{"compound": "TaN (tantalum nitride)", "space_group": "No. 225", "system": "in tension along [110], other stresses relaxed", "method": "DFT-r2SCAN", "remark": "in r2SCAN the structure is unstable, or nearly so, even before it's strained", "distance between the Ta-N neighbours that the load stretches most (at 7.2% tensile strain) [Å]": 2.227, "distance between the Ta-N neighbours that the load stretches most (at 7.5% tensile strain) [Å]": 2.228}